crystal & symmetry & case & theory & maximum site-projected spin moment [μB] \\
\hline
Sn2TiO4 & P42/mbc & As substituting for Sn, 1 in 8 & PBEsol & 0.234 \\
RbCo₂Se₂ (1 0 1) surface & I4/mmm & thickness t = 7.4 Å & HSE06 & 2.266 \\